Computed values

formula, system, method, result
SiF overlayer on Mo(110), cell cross-section 1.12 nm^2, rev-vdW-DF2, "adlayer energy of formation normalized per adsorbate, 13.4 adsorbates per nm², reference gases HF, SiH4 and H2 -2.09 eV"
HfCl4 adsorbed on α-quartz SiO2(10-10) with 7.6 vicinal silanols per nm², "intact molecule, surface coverage 0.76 nm^-2", r2SCAN+rVV10, net Bader charge of the adsorbate 0.00 e; VL shift upon adsorption 0.58 eV